DFT results

DFT-r2SCAN run on Si, S–O complex (S_Si–Oᵢ), charge +1, C1 symmetry, atom: the defect's O, with 2 Si as neighbours finished: maximum eigenvalue of the atom's 3×3 on-site Hessian block (all other atoms frozen) = 57.4 eV/Å², second-largest eigenvalue of the single-atom Hessian (all other atoms frozen) = 4.90 eV/Å², on-site force constant along the softest direction (all other atoms fixed) = 1.72 eV/Å²